First-principles data

tetragonal Ti<sub>2</sub>Ni (100) [I4/mmm], 13.4 Å thick | r²SCAN | surface energy σ: 2.41 J m-2